Within HSE06, a Ge interstitial (Ge_{i}) in diamond cubic Si (space group No. 227) (charge +1, spin 1/2, about C3v symmetry, nucleus: Si with 4 Si at 2.35 to 2.36 Å, 5.76 Å from the atom with the most spin, mean of 3 alike) (remark: this charge is never the stable one; probably depends on the cell's size; the isotropic part lacks core polarization) is found to have a ²⁹Si Fermi contact term of -25.7 MHz and an anisotropic HF interaction constant b for ²⁹Si (defined by A∥ = a + 2b) of -0.12 MHz.